Crystal	Symmetry	System	Method	CBM effective mass [m₀]
As2KMg4P	P4/mmm, #123	-	HSE06	0.39
Li2RbTe2Tl	P4mm, #99	-	r2SCAN	0.42
BeSe4Zn3	P-43m, #215	+3% uniaxial strain along [001]	GLLB-SC	0.15
Al2CaTe4	I422, #97	-	LMBJ	0.32
Ge2N8Si3Zr	Pm, #6	-	SCAN	0.52
Al2Ba2O5	P4/mmm, #123	-	LDA	0.62
Se4SnZn2	I-4, #82	-	PBEsol	0.10
Br4I2Sn3	P-3m1, #164	-1% biaxial strain in the (0001) plane	LDA	0.48